When orthorhombic InScOCl$_{2}$ (Cmcm, orthorhombic) is calculated with r2SCAN+rVV10, the crystal density is 3.59 g/cm3, the energy above the convex hull of competing phases is 111 meV/atom and the atomisation energy per atom is 4.77 eV per atom. We ran r²SCAN on Sc2(CN2)3 (P6322) and found that its crystal density is 2.36 g/cm3, its energy above the convex hull of competing phases is -65 meV/atom and its atomisation energy per atom is 6.28 eV per atom. We ran phonons alone in PBEsol, at 300 K on tetragonal ZnIr$_{2}$Ta (I4/mmm, tetragonal) and found that its 300 K mean free path of conduction electrons is 14.6 nm. When BaGaSi (P6/mmm) is calculated with r²SCAN, the magnetic moment per atom is 0.00 μ_B/atom. When Sr2PH (R-3m) is calculated with r2SCAN+rVV10, the crystal density is 3.31 g/cm3, the energy above the convex hull of competing phases is 118 meV/atom and the atomisation energy per atom is 3.41 eV per atom. When orthorhombic ZnNiCaSi (Cmcm, orthorhombic) is calculated with r²SCAN, the E$_{form}$ is -0.51 eV per atom. We ran r2SCAN+rVV10 on Li2Zn2In3P5 (I-4m2) and found that its calculated minimum direct energy gap is 1.29 eV. We ran r2SCAN+rVV10 on orthorhombic SnPbS$_{2}$ (Pmc2$_{1}$, orthorhombic) and found that its hole effective mass in the heaviest direction is 1.30 m0, its splitting between the top two valence bands at the VBM is 0.52 eV, its minimum energy separation to the next conduction band for states near the CBM is 0.69 eV, its smallest separation ΔE$_{min}$ to the next band for near-edge hole states is 0.19 eV, its splitting between the spin-up and spin-down conduction band minima is 0.00 eV and its depth of the highest opposite-spin valence state below the valence band maximum is 0.00 eV. We ran r²SCAN on trigonal HfRbCsCl$_{6}$ (P3m1, trigonal) and found that its crystal density is 3.73 g/cm3, its energy above the convex hull of competing phases is 13 meV/atom and its atomisation energy per atom is 4.04 eV per atom. When tetragonal Cu$_{4}$CaSrAs$_{4}$ (P4mm, tetragonal) is calculated with r²SCAN, the V/N is 18.1 Å^3/atom. When tetragonal NiCoSi$_{4}$ (P4/mmm, tetragonal) is calculated with r²SCAN, the ρ$_{ph}$(300 K) along the best-conducting direction (r2SCAN) is 6.10 μΩ cm, the resistivity anisotropy ρ$_{max}$/ρ$_{min}$ (r2SCAN) is 1.14, the ρ$_{ph}$(77 K) from Ziman's formula with r2SCAN is 0.50 μΩ cm, the temperature coefficient of the phonon-limited resistivity at 300 K is 0.43 % per K, the Drude relaxation time at 300 K (r2SCAN) is 22.5 fs and the Drude plasma frequency calculated with r2SCAN is 5.84 eV. When tetragonal Pt$_{2}$TiNa$_{3}$ (P4/mmm, tetragonal) is calculated with r²SCAN, the flat-surface absorptance averaged over the solar spectrum is 39 %, the localised surface plasmon Q factor (−ε$_{1}$/ε$_{2}$) for 633 nm light is 0.47, the optical reflectivity at a wavelength of 633 nm is 55 %, the visible light transmittance of a film 10 nm thick is 41 %, the absolute reflectance anisotropy between polarizations at 633 nm is 11 points and the ω$_{p}$,mid/ω$_{p}$,max (principal values) is 1.